Computed values

Task: estimate the r²SCAN+rVV10 result for GdPtCu$_{2}$Zn$_{2}$ [C222$_{1}$, no. 20].
Answer: formation energy -0.51 eV/atom

Q: What does r2SCAN give for Cu$_{2}$Fe$_{5}$S$_{8}$ [P-42m, no. 111]?
A: The formation energy is -0.53 eV/atom.

Task: estimate the r2SCAN result for NaMn$_{2}$O$_{3}$ [C2/m, no. 12].
Answer: formation energy -1.96 eV/atom

Task: estimate the r2SCAN result for K2Ni(SeO3)2 [R-3m].
Answer: formation energy -1.36 eV/atom

Q: What does r2SCAN give for NbPN$_{3}$ [C2/c, no. 15]?
A: The formation energy is -0.76 eV/atom.

Task: estimate the PBE result for W$_{7}$Rh$_{2}$Sn [P4/mmm, no. 123].
Answer: formation energy 0.00 eV/atom

Task: estimate the r²SCAN+rVV10 result for LaAuO$_{2}$ [Cmcm, no. 63].
Answer: formation energy -2.27 eV/atom

Q: What does HSE06+D3 give for ZnAl2Se4 [Fd-3m]?
A: The formation energy is -0.97 eV/atom.

Q: What does r2SCAN give for Co$_{5}$Be$_{4}$As [R-3m, no. 166]?
A: The formation energy is -0.19 eV/atom.

Q: What does r2SCAN give for NbN (niobium nitride) [R-3m, no. 166]?
A: The formation energy is -1.19 eV/atom.
As measured, NbN (phase not stated) has a formation enthalpy of -56.2 kcal/mol (298 K).

Q: What does PBE give for Eu$_{2}$RuRhSi$_{2}$ [P-4m2, no. 115]?
A: The formation energy is -0.79 eV/atom.

Q: What does PBE give for Zn3In2S6 [P3m1]?
A: The formation energy is -0.64 eV/atom.

Task: estimate the r²SCAN+rVV10 result for UCuSb2 [P21/m].
Answer: formation energy -0.44 eV/atom

Task: estimate the HSE06 result for Sr$_{3}$Nb$_{2}$O$_{8}$ [R-3m, no. 166].
Answer: formation energy -2.97 eV/atom

Q: What does r2SCAN give for Sr$_{2}$Mg$_{2}$ON$_{2}$ [R-3m, no. 166]?
A: The formation energy is -1.47 eV/atom.

Q: What does r²SCAN+rVV10 give for Na$_{4}$Zn$_{3}$Ge$_{2}$P$_{3}$ [P3m1, no. 156]?
A: The formation energy is -0.40 eV/atom.

Q: What does r2SCAN give for BaSnAs [P4/nmm, no. 129]?
A: The formation energy is -0.89 eV/atom.

Task: estimate the PBE result for quartz-type BPO4 [P3221].
Answer: formation energy -2.24 eV/atom

Q: What does r²SCAN+rVV10 give for NaB6 [Pm-3m]?
A: The formation energy is -0.05 eV/atom.

Q: What does r2SCAN give for Ag$_{2}$Zn(CO$_{3}$)$_{2}$ [R-3, no. 148]?
A: The formation energy is -1.14 eV/atom.

Task: estimate the r2SCAN result for KSn2IrS6 [P-31m].
Answer: formation energy -0.80 eV/atom

Q: What does r2SCAN give for PtGaAl [I4/mmm, no. 139]?
A: The formation energy is -0.70 eV/atom.

Task: estimate the r²SCAN+U+rVV10 result for LiMn2Cl4 [P-3m1].
Answer: formation energy -1.54 eV/atom

Task: estimate the r2SCAN result for Rh5Ga2Sn [Pbam].
Answer: formation energy -0.46 eV/atom

Q: What does r2SCAN give for NaRuP [P4/nmm]?
A: The formation energy is -0.69 eV/atom.

Q: What does PBE give for Na4SiSe4 [P-421c]?
A: The formation energy is -0.96 eV/atom.

Q: What does r2SCAN give for LuNi$_{4}$Cd [F-43m, no. 216]?
A: The formation energy is -0.34 eV/atom.

Task: estimate the r2SCAN result for Ca2ZnGe2O7 [P-421m].
Answer: formation energy -2.36 eV/atom

Task: estimate the r2SCAN result for Th5Si3N [P63/mcm].
Answer: formation energy -0.90 eV/atom

Q: What does r2SCAN give for VNiAs$_{2}$ [Pnma, no. 62]?
A: The formation energy is -0.41 eV/atom.

Q: What does r²SCAN+rVV10 give for MgGeO$_{2}$(OH)$_{2}$ [Fdd2, no. 43]?
A: The formation energy is -1.91 eV/atom.

Task: estimate the r²SCAN+rVV10 result for AlSCl [Pmn2$_{1}$, no. 31].
Answer: formation energy -1.52 eV/atom